Computed values

1. low-density non-crystalline InGaZnO4 (mass density 5.24 g/cm³), O atom (bonded to 1 In, 1 Ga and 1 Zn; 3.53 Å from the defect) at interstitial H (charge -1; as H on metal; nearest metals Zn at 1.6 Å, Zn at 1.7 Å, In at 3.3 Å, Zn at 3.4 Å and Zn at 3.4 Å): DFT-r2SCAN (remark: not checked against measurements; a learned potential made the glass; usually not the lowest form at this charge; without the cell's charged background, about 0.2 eV higher per unit of positive charge; with the core hole its sign may differ) initial-state O 1s core-level binding energy shift relative to the O average in the defect-free film -0.49 eV, initial-state O 1s core-level binding energy shift relative to the same atom in the defect-free structure -0.33 eV
2. OH-terminated amorphous HfO2 (6.7 OH nm⁻²), C atom (bonded to H, C and N; one of 2 alike) of intact adsorbed 1,3-dimethylimidazol-2-ylidene, coverage 0.84 per nm²: r2SCAN ΔSCF on r2SCAN+rVV10 geometries (remark: its lab check passed, but had no case like this; one small patch, and a learned potential made the glass) C 1s XPS peak position on a binding-energy scale zeroed at the adsorbate-free surface's vacuum level and calibrated with one measured line 290.74 eV
3. the reaction CNC(CH2)NC* → CH2CNC* + CN* on Ru(0001): harmonic transition-state theory on RPBE//rev-vdW-DF2 decadic logarithm of the forward rate coefficient in s⁻¹ at 200 °C 2.9, decadic logarithm of the forward rate coefficient in s⁻¹ at 300 °C 4.8, decadic logarithm of the forward rate coefficient in s⁻¹ at 400 °C 6.2, 300 °C reverse rate constant per site at unit coverages, log10(k/s⁻¹) 3.6
4. amorphous SiO2 with 4.1 F per nm², etch step (*O)2SiF2 + CF3(g) → (*O)SiF2(CF3) + *O• (CF3• breaking the Si-O back bond, from the Si side), at a site with one Si that starts bonded to F at 1.56, F at 1.58, O at 1.60 and O at 1.61 Å, whose 1.61 Å bond breaks, 1.45 nm² cell: r2SCAN+rVV10 (remark: one patch of a glass that a learned potential made; one site of one small amorphous model; the surface is metastable, as it has a lower form) Δμ_z per cell (TS − initial surface, z pointing out of the surface) -0.10 e Å, outward supercell dipole with surface-bound products minus that of the starting surface -0.09 e Å
5. diamond cubic elemental silicon (space group Fd-3m), vacancy–O defect pair (Va_Si–O_i), charge +1, spin 1/2, about C2v symmetry, nucleus: Si with 3 Si at 2.32 to 2.33 Å, with the most spin, mean of 2 alike: PBEsol on HSE06 geometries (remark: another electronic state than HSE06's; the isotropic part lacks core polarization) Si-29 contact hyperfine constant -12.2 MHz, A_dip(²⁹Si) (A∥ = A_iso + 2A_dip) -8.09 MHz
6. adsorbed cyclo-C(CC)CCCHCHCH on the (321) surface of molybdenum: rev-vdW-DF2 d(C_ads–Mo_surf), shortest 2.13 angstrom, longest intra-adsorbate C-C bond length 1.47 angstrom